| Compound | Symmetry | Case | Method | Remark | Result |
|---|---|---|---|---|---|
| pristine (0001) facet of α-phase Al2O3 | - | Al atom (bonded to C and 2 Cl, and to 3 O of the surface) of intact adsorbed AlMeCl2, adsorbate coverage of 0.73 per nm² | r2SCAN ΔSCF on r2SCAN+rVV10 geometries | not checked against measurements | core-level Al 2p3/2 binding-energy shift (relative to Al bonded to C and 2 Cl in gaseous AlMeCl2) -1.20 eV; initial-state part of the Al 2p3/2 shift (relative to Al bonded to C and 2 Cl in gaseous AlMeCl2) 0.07 eV; final-state (screening) part of the Al 2p3/2 shift (relative to Al bonded to C and 2 Cl in gaseous AlMeCl2) -1.27 eV |
| cobalt (Co) | P6_3/mmc | [0001] tensile test at a constant confining pressure of 4 GPa, other stresses relaxed, stress and strain measured from the hydrostatically compressed state | r2SCAN meta-GGA | past the first instability in PBEsol | σ_true at 12.5% tensile strain 30.6 GPa; σ_true at 15% tensile strain 33.5 GPa; σ_true at 17.5% tensile strain 35.4 GPa; σ_true at 20% tensile strain 37.2 GPa; σ_true at 22.5% tensile strain 39.0 GPa; σ_true at 25% tensile strain 40.4 GPa |
| (11-20)-oriented 4H-SiC with its surface capped by H atoms | - | neutral As atom on Si's site, lateral cell size 1.07 nm² | r2SCAN+rVV10 | - | change in the cell's outward dipole (with As in the top atomic layer, from the slab with As in the fifth atomic layer) 0.01 e Å; change in the cell's outward dipole (with As in the second atomic layer, from the slab with As in the fifth atomic layer) 0.18 e Å; change in the cell's outward dipole (with As in the third atomic layer, from the slab with As in the fifth atomic layer) 0.10 e Å; change in the cell's outward dipole (with As in the fourth atomic layer, from the slab with As in the fifth atomic layer) 0.04 e Å; change in the cell's outward dipole (with As in the top atomic layer, without that site's H, from the slab with As in the fifth atomic layer) 0.01 e Å |
| amorphous La2Si2O7 | - | reaction Si-O + HF → Si-F + H-O of one molecule with one Si-O bond, at one 1.66 Å bond picked as typical, with the attacked Si bonded to 4 O, and the leaving O to 2 Si at an angle of 118° to the bond | transition-state theory on r2SCAN+rVV10 | not checked against measurements; a learned potential made the glass; other bonds change too; may be several orders of magnitude too high; the search is unsure in glasses with a metal; the highest of 2 saddles; rough, as the saddle's unstable mode wasn't resolved; the attacked bond doesn't fully break; no tunnelling or back reaction | decadic logarithm of the rate in s⁻¹, normalised per bond, with the dissolved molecules in equilibrium with 1 bar of gas at 25 °C -4.7 |
| SiH4 adsorbed on Si-terminated CoSi2(111) precovered with 2.7 Me-amd per nm² | - | 1.49 nm² cell, Me-amd: N,N'-dimethylacetamidinate | rev-vdW-DF2 | this method missed its lab check on clean surfaces; the layer rearranges into a lower form than its reference; the layer has a lower arrangement that the search missed | adsorption energy, with more negative values meaning stronger binding -0.42 eV |
| (101)-oriented alpha-cristobalite SiO2 with 4.9 Q3 Si-OH surface sites per nm² | - | band of the bend of OH bonded to Si (mixed with the Si-O stretch of OH bonded to Si; motion of the slab's own bonds; 2 modes per cell) at the reacting site before the step O-H* + Mo(NtBu)2(NMe2)2 → O-Mo(NtBu)2(NMe2)* + HNMe2, A_cell = 1.6 nm² | r2SCAN+rVV10 | - | weight of the assigned motion in the band 60 % |
| iridium monosilicide (IrSi) | Pnma | Ga in solid solution, chemical potentials bounded by the elemental phases or spontaneous vacancy formation, competing compounds not considered | r2SCAN meta-GGA | this method missed its lab check | Q (V_Si mechanism, equilibrium, Ir-rich, from the most stable site) 3.07 eV; equilibrium Ea for Si-vacancy-assisted diffusion from the ground-state site, Si-rich 5.62 eV |
| Si3Ge (P-4m2) containing 1.5×10²¹ Pb atoms/cm³ in place of 12.5% of the Ge atoms | - | ordered alloy host, periodically repeated neutral impurities of -42m point symmetry, r2SCAN lattice of the dopant-free host | r2SCAN meta-GGA | not checked against measurements | interatomic distance from Pb averaged over its first nearest neighbors (1NN) 2.571 Å; magnitude of the Pb off-centring from the lattice site 0.00 Å; mean undoped-host bond length at the substitution site 2.396 Å |
| (100) germanium with a 2×1 dimer reconstruction and every dimer atom singly I-terminated | - | etch step (*Ge)2(*GeI)GeI + HCl(g) → (*Ge)2GeICl + *GeHI (HCl breaking the Ge-Ge dimer bond), 1.28 nm² slab model | transition-state theory on HSE06-D3(BJ)//r2SCAN+rVV10 | r2SCAN+rVV10 missed its lab check on barriers | log10 of the elementary-step rate per free surface site in s⁻¹ from the gas at p = 1 Torr and T = 25 °C -31.9; log10 of the elementary-step rate per free surface site in s⁻¹ from the gas at p = 1 Torr and T = 250 °C -17.1; log10 of the elementary-step rate per free surface site in s⁻¹ from the gas at p = 1 Torr and T = 600 °C -9.0; log10 of the rate constant in s⁻¹ for passage from the adsorbed state through the TS at 25 °C -27.2; log10 of the rate constant in s⁻¹ for passage from the adsorbed state through the TS at 250 °C -11.0 |
| clean wurtzite ZnO(10-10) | - | ordered monolayer of the phosphonic acid C12H11O3P (R-PO(OH)2 → RPO3H* + H*, R = biphenyl-4-yl, H* on a surface anion) | BEEF-vdW on rev-vdW-DF2 geometries | this kind of calculation missed its lab check; at one density or more, protons moved, so the layer isn't quite the equation's product | energetically most favorable coverage on a per-molecule basis (out of 2.39, 2.98 and 3.98) 2.98 molecules/nm² |
| zinc-blende SiGe | F-43m | P on Si's site next to a vacancy of Si, an ordered alloy, net spin 0 μB at charge +1 and 1 μB at charge 0 | DD-r2SCAN | the same atoms are lower as another defect; the spin is unsure; a lower electronic state was found; the carrier changes its orbital on the way; such barriers missed their lab check, and real ones can be far lower | non-radiative electron-capture barrier by Marcus theory, starting from charge state +1 1.48 eV; classical hole-capture energy barrier from the crossing of the configuration-coordinate curves, initial charge 0 0.01 eV; Marcus barrier height for hole trapping at the defect with charge 0 0.00 eV |
| Si2H6 adsorbed on Ir(211) precovered with 1.6 acac per nm² | - | 1.82 nm² cell, acac: acetylacetonate | optB88-vdW//rev-vdW-DF2 | the same calculation in rev-vdW-DF2 missed its lab check on clean surfaces; it may split as it lands; the layer has a lower arrangement that the search missed | adsorption energy, with more negative values meaning stronger binding -0.66 eV |